Within HISS, C on Si's site with added H near the interface of nitrided SiO2 on the polar faces of 4H-SiC (3.2 Å into the 4H-SiC from interface 1, the Si face, (0001), of 4H-SiC against nitrided SiO2) (remark: one site in one model; the passivant doesn't stay bonded at the defect; the same calculation in HSE06 missed its lab check) is found to have an Et − Ev (+1/0), 4H-SiC of 1.80 eV and an Et − Ev (0/-1), 4H-SiC of 2.36 eV.